Calculated properties

r²SCAN+rVV10 gives ErCsTe₂ (#166) a cell volume per atom of 38 Å^3/atom.
r²SCAN, with independent particles predicts that NiSmSb₂ (#129) has a 365 nm k value of the film of 2.22 and a refractive index n of the film at 365 nm of 2.22.
HSE06 predicts that BeZnSi₂N₄ (#7) has a cell volume per atom of 9 Å^3/atom.
r2SCAN predicts that defect chalcopyrite Al₂ZnSe₄ has a mass density of 4.27 g/cc, an E_hull (compound itself excluded from the hull) of -30 meV/atom and a cohesive energy per atom of 3.67 eV atom⁻¹. As measured, it has a density of 4.37 g/cm³ (direct experimental density, not x-ray).
HSE06 with spin-orbit coupling where it matters, over all directions gives BaTe₃O₇ (#14) an electron effective mass of 2.70 m_0.
r2SCAN gives the (100) facet of Zn₄Cu₄Ca₃ (#71) a vacuum work function of 3.7 eV.
r2SCAN predicts that MoTa₄C₄ (#87) has a modulus of rigidity of 195.5 GPa and an E of 479 GPa.
r²SCAN, from the optical spectrum gives Al₅Ta (#129) a plasma frequency ωp of the free electrons of 4.51 eV.